{"compound": "Sc4In2O", "space_group": "No. 139", "method": "r²SCAN", "reflectance at a wavelength of 450 nm [%]": 44, "reflectance at a wavelength of 550 nm [%]": 43, "reflectance at a wavelength of 633 nm [%]": 52, "reflectance at a wavelength of 650 nm [%]": 52}
{"compound": "HfZnIn2", "space_group": "No. 123", "method": "r²SCAN", "reflectance at a wavelength of 450 nm [%]": 61, "reflectance at a wavelength of 550 nm [%]": 59, "reflectance at a wavelength of 633 nm [%]": 57, "reflectance at a wavelength of 650 nm [%]": 57}
{"compound": "Zr2NbIn", "space_group": "No. 123", "method": "r²SCAN", "reflectance at a wavelength of 450 nm [%]": 55, "reflectance at a wavelength of 550 nm [%]": 55, "reflectance at a wavelength of 633 nm [%]": 58, "reflectance at a wavelength of 650 nm [%]": 58}
{"compound": "HfZn2In", "space_group": "No. 123", "method": "r²SCAN", "reflectance at a wavelength of 450 nm [%]": 52, "reflectance at a wavelength of 550 nm [%]": 54, "reflectance at a wavelength of 633 nm [%]": 51, "reflectance at a wavelength of 650 nm [%]": 49}
{"compound": "SrPtAl11", "space_group": "No. 12", "method": "r²SCAN", "reflectance at a wavelength of 450 nm [%]": 76, "reflectance at a wavelength of 550 nm [%]": 77, "reflectance at a wavelength of 633 nm [%]": 77, "reflectance at a wavelength of 650 nm [%]": 77}
{"compound": "HfZrAu4", "space_group": "P4/mmm", "method": "r²SCAN", "reflectance at a wavelength of 450 nm [%]": 50, "reflectance at a wavelength of 550 nm [%]": 51, "reflectance at a wavelength of 633 nm [%]": 46, "reflectance at a wavelength of 650 nm [%]": 45}
{"compound": "CoZnGe", "space_group": "No. 131", "method": "r²SCAN", "reflectance at a wavelength of 450 nm [%]": 39, "reflectance at a wavelength of 550 nm [%]": 35, "reflectance at a wavelength of 633 nm [%]": 32, "reflectance at a wavelength of 650 nm [%]": 33}
{"compound": "Ca2MgGe2", "space_group": "P4/mbm", "method": "r²SCAN", "reflectance at a wavelength of 450 nm [%]": 45, "reflectance at a wavelength of 550 nm [%]": 38, "reflectance at a wavelength of 633 nm [%]": 35, "reflectance at a wavelength of 650 nm [%]": 38}
{"compound": "Ni2RhP", "space_group": "No. 63", "method": "r²SCAN", "reflectance at a wavelength of 450 nm [%]": 49, "reflectance at a wavelength of 550 nm [%]": 56, "reflectance at a wavelength of 633 nm [%]": 56, "reflectance at a wavelength of 650 nm [%]": 57}
{"compound": "V2CuZn", "space_group": "No. 51", "method": "r²SCAN", "reflectance at a wavelength of 450 nm [%]": 53, "reflectance at a wavelength of 550 nm [%]": 53, "reflectance at a wavelength of 633 nm [%]": 54, "reflectance at a wavelength of 650 nm [%]": 56}
{"compound": "LaAu2GaAl4", "space_group": "No. 129", "method": "r²SCAN", "reflectance at a wavelength of 450 nm [%]": 50, "reflectance at a wavelength of 550 nm [%]": 48, "reflectance at a wavelength of 633 nm [%]": 47, "reflectance at a wavelength of 650 nm [%]": 46}
{"compound": "Ti2TaFe3", "space_group": "No. 123", "method": "r²SCAN", "reflectance at a wavelength of 450 nm [%]": 54, "reflectance at a wavelength of 550 nm [%]": 54, "reflectance at a wavelength of 633 nm [%]": 56, "reflectance at a wavelength of 650 nm [%]": 56}
{"compound": "Pd3CuAg2", "space_group": "No. 164", "method": "r²SCAN", "reflectance at a wavelength of 450 nm [%]": 56, "reflectance at a wavelength of 550 nm [%]": 59, "reflectance at a wavelength of 633 nm [%]": 61, "reflectance at a wavelength of 650 nm [%]": 62}
{"compound": "MgIr3B2", "space_group": "No. 191", "method": "r²SCAN", "reflectance at a wavelength of 450 nm [%]": 46, "reflectance at a wavelength of 550 nm [%]": 45, "reflectance at a wavelength of 633 nm [%]": 41, "reflectance at a wavelength of 650 nm [%]": 39}
{"compound": "Th4GeAsSe2", "space_group": "No. 10", "method": "r²SCAN+rVV10", "reflectance at a wavelength of 450 nm [%]": 27, "reflectance at a wavelength of 550 nm [%]": 26, "reflectance at a wavelength of 633 nm [%]": 30, "reflectance at a wavelength of 650 nm [%]": 33}
{"compound": "V5Si3N", "space_group": "P63/mcm", "method": "r²SCAN", "reflectance at a wavelength of 450 nm [%]": 47, "reflectance at a wavelength of 550 nm [%]": 49, "reflectance at a wavelength of 633 nm [%]": 51, "reflectance at a wavelength of 650 nm [%]": 52}
{"compound": "Ca4Ag2Sn", "space_group": "R-3m", "method": "r²SCAN", "reflectance at a wavelength of 450 nm [%]": 50, "reflectance at a wavelength of 550 nm [%]": 63, "reflectance at a wavelength of 633 nm [%]": 61, "reflectance at a wavelength of 650 nm [%]": 60}
{"compound": "V2AlSb3", "space_group": "No. 115", "method": "r²SCAN", "reflectance at a wavelength of 450 nm [%]": 51, "reflectance at a wavelength of 550 nm [%]": 51, "reflectance at a wavelength of 633 nm [%]": 52, "reflectance at a wavelength of 650 nm [%]": 52}
{"compound": "Sc4NiIr2Zn", "space_group": "R-3m", "method": "r²SCAN", "reflectance at a wavelength of 450 nm [%]": 32, "reflectance at a wavelength of 550 nm [%]": 37, "reflectance at a wavelength of 633 nm [%]": 45, "reflectance at a wavelength of 650 nm [%]": 47}
{"compound": "Sr2MgNiIn6", "space_group": "No. 164", "method": "r²SCAN", "reflectance at a wavelength of 450 nm [%]": 60, "reflectance at a wavelength of 550 nm [%]": 58, "reflectance at a wavelength of 633 nm [%]": 56, "reflectance at a wavelength of 650 nm [%]": 56}
{"compound": "LaGa6", "space_group": "No. 125", "method": "r²SCAN", "reflectance at a wavelength of 450 nm [%]": 59, "reflectance at a wavelength of 550 nm [%]": 62, "reflectance at a wavelength of 633 nm [%]": 65, "reflectance at a wavelength of 650 nm [%]": 64}
{"compound": "Sr5Cd2Sb5F", "space_group": "No. 63", "method": "r²SCAN+rVV10", "reflectance at a wavelength of 450 nm [%]": 42, "reflectance at a wavelength of 550 nm [%]": 37, "reflectance at a wavelength of 633 nm [%]": 36, "reflectance at a wavelength of 650 nm [%]": 35}
{"compound": "GeNbS2", "space_group": "No. 194", "method": "r²SCAN", "reflectance at a wavelength of 450 nm [%]": 42, "reflectance at a wavelength of 550 nm [%]": 41, "reflectance at a wavelength of 633 nm [%]": 42, "reflectance at a wavelength of 650 nm [%]": 40}
{"compound": "Ti2Rh9Cu", "space_group": "No. 123", "method": "r²SCAN", "reflectance at a wavelength of 450 nm [%]": 67, "reflectance at a wavelength of 550 nm [%]": 67, "reflectance at a wavelength of 633 nm [%]": 70, "reflectance at a wavelength of 650 nm [%]": 71}